First-principles data

1. GeBiSbSe₄ (I4̄m2, no. 119), 4 GPa: GGA-PBEsol change in volume -5.974 %
2. RuFe₂Ni (P4/mmm, no. 123), 20 GPa: GGA-PBE change in volume -9.898 %
3. Zr₄CAs₄ (I4/mmm, no. 139), 2 GPa: GGA-PBEsol change in volume -2.300 %
4. InAlN₂ (P3m1, no. 156), 10 GPa: GGA-PBEsol change in volume -5.380 %
5. Si₅C₃Ge₂ (I4̄m2, no. 119), 3 GPa: GGA-PBE change in volume -2.191 %
6. HfGeTi₂O₈ (P422, no. 89), 15 GPa: GGA-PBE change in volume -6.269 %
7. HfTiS₄ (P4̄m2, no. 115), 4 GPa: GGA-PBE change in volume -3.992 %
8. BaSc2SnO6 (R32), at 4 GPa: GGA-PBEsol change in volume -3.028 %
9. Lu₂AuAlSe₅ (P3m1, no. 156), 2 GPa: rev-vdW-DF2 change in volume -3.929 %
10. Cu₂In₅ (I4/mmm, no. 139), 4 GPa: GGA-PBE change in volume -6.883 %
11. CuPt-ordered Ga₂AsSb (R3m, no. 160), 6 GPa: GGA-PBE change in volume -8.799 %
12. SrNbO₂Se (P4/mmm, no. 123), 10 GPa: DFT-LDA change in volume -6.487 %